DFT results

| formula | space group | case | method | remark | E_surf [J m-2] | lab value |
|---|---|---|---|---|---|---|
| monoclinic Mg3Zn2O5 | C2/m, no. 12 | (100) surface, 4.3 Å film | r2SCAN | - | 2.83 | - |
| orthorhombic PdNiSi2 | Pmn2_1, no. 31 | (100) surface, 6.8 Å film | PBE | - | 1.49 | - |
| tetragonal YInN2 | I4_1/amd, no. 141 | (001) surface, 9.3 Å film | PET-MAD-S 1.6 (machine-learned potential) | - | 1.15 | - |
| orthorhombic Cd2ZnS2Se | Imm2, no. 44 | (010) surface, 8.3 Å film | PW91 | doubtful: it includes the strain energy of another functional's geometry | 0.41 | - |
| hawleyite (CdS) | - | (110) surface, 4.2 Å film | PBEsol | - | 0.36 | - |
| AcH2 | Fm-3m | (111) surface, 13.5 Å film | r2SCAN+rVV10 | doubtful: it includes the strain energy of another functional's geometry | 0.76 | - |
| tetragonal PbSn4Se5 | I4/mmm, no. 139 | (100) surface, 8.5 Å film | PET-OMat-S (machine-learned potential) | - | 0.18 | - |
| LiF | - | (110) surface, 7.2 Å film | rSCAN | - | 0.94 | LiF (Fm-3m): surface energy = 0.34 J/m² (single crystal, solid-vapour) |
| β-TaNO | P2_1/c, no. 14 | (001) surface, 7.7 Å film | PBEsol | - | 1.87 | - |
| rhombohedral Li2MgAg4Zn | R-3m, no. 166 | (10-10) surface, 6.6 Å film | r2SCAN | doubtful: it includes the strain energy of another functional's geometry | 0.93 | - |
| cubic Be2MnCo | Fm-3m, no. 225 | (110) surface, 5.6 Å film | PBE | doubtful: it includes the strain energy of another functional's geometry | 2.81 | - |
| orthorhombic HfTiN | Pmn2_1, no. 31 | (100) surface, 4.7 Å film | PET-OMAD-S (machine-learned potential) | - | 2.44 | - |